1. amorphous oxide with a metal composition of In:Ga:Zn = 2:3:1, O atom (bonded to 2 Ga and 1 Zn; 3.03 Å from the defect) at an O vacancy holding one H (charge +1; as H on metal; the missing O was bonded to 1 In and 2 Ga; nearest metals Ga at 2.0 Å, In at 2.0 Å, Ga at 2.4 Å, Ga at 3.5 Å and Zn at 3.5 Å): DFT (r2SCAN) (remark: not checked against measurements; a learned potential made the glass; without the cell's charged background, about 0.2 eV higher per unit of positive charge; with the core hole its sign may differ) initial-state O 1s core-level binding energy shift relative to the O average in the defect-free film -0.25 eV, defect-induced initial-state shift in the O 1s binding energy of the same atom 0.31 eV
2. amorphous oxide with a metal composition of In:Ga:Zn = 3:2:1, O atom (bonded to 2 In and 2 Zn; 3.02 Å from the defect) at an O vacancy holding two H (charge 0; as two H on metals; the missing O was bonded to 2 In, 1 Ga and 1 Zn; nearest metals Zn at 1.9 Å, Ga at 2.1 Å, In at 2.5 Å, In at 3.1 Å and In at 3.6 Å): DFT (r2SCAN) (remark: not checked against measurements; a learned potential made the glass; with the core hole its sign may differ) initial-state O 1s core-level binding energy shift relative to the O average in the defect-free film 0.36 eV, defect-induced initial-state shift in the O 1s binding energy of the same atom 0.00 eV
3. amorphous oxide with a metal composition of In:Ga:Zn = 1:2:1, O atom (bonded to 1 In and 2 Ga; 3.64 Å from the defect) at interstitial H (charge -1; as a hydroxyl; nearest metals Ga at 2.3 Å, Zn at 2.3 Å, In at 2.6 Å, Ga at 2.8 Å and Ga at 3.0 Å): DFT (r2SCAN) (remark: not checked against measurements; a learned potential made the glass; it may ionize in a larger cell; metals trap two of the electrons, and in HSE06 such forms are almost never as stable as charge +1; without the cell's charged background, about 0.2 eV higher per unit of positive charge; with the core hole its sign may differ) initial-state O 1s core-level binding energy shift relative to the O average in the defect-free film -0.34 eV, defect-induced initial-state shift in the O 1s binding energy of the same atom -0.52 eV
4. amorphous InGaZnO4 of low density (5.24 g/cm³), O atom (bonded to 2 Ga and 1 Zn; 3.61 Å from the defect) at an O vacancy (charge +2; the missing O was bonded to 1 In, 2 Ga and 1 Zn; nearest metals Ga at 1.9 Å, Ga at 2.0 Å, Zn at 2.1 Å, In at 2.5 Å and Zn at 3.7 Å): DFT (r2SCAN) (remark: not checked against measurements; a learned potential made the glass; includes a lasting rearrangement of the glass; without the cell's charged background, about 0.2 eV higher per unit of positive charge; with the core hole its sign may differ) initial-state O 1s core-level binding energy shift relative to the O average in the defect-free film -0.30 eV, defect-induced initial-state shift in the O 1s binding energy of the same atom -0.22 eV